Computed values

zero-bias MIM junction of FE Hf0.5Zr0.5O2(111) (Pca2_1) with Ru(0001) on both sides, 6 cation planes thick, ordered alloy, hcp Ru strained to fit the film, abrupt single-domain model, polarization counted from cubic fluorite, with 1 O added for each outermost cation at its top interface, polarized toward the top interface / LDA on r2SCAN+rVV10 geometries (remark: not checked against measurements; includes any change in the interface's reconstruction) / oxidation energy of the stoichiometric interface (relative to O2 at 0 K, uncorrected): -2.94 eV per O added
zero-bias MIM junction of FE Hf0.5Zr0.5O2(001) (Pca2_1) with W(110) on both sides, 8 cation planes thick, ordered alloy, bcc W strained to fit the film, abrupt single-domain model, polarization counted from cubic fluorite, with 1/2 O added for each outermost cation at its top interface, polarized toward the top interface / PBEsol with a finer k-mesh on r2SCAN+rVV10 geometries (remark: not checked against measurements; includes any change in the interface's reconstruction) / oxidation energy of the stoichiometric interface (relative to O2 at 0 K, uncorrected): -4.01 eV per O added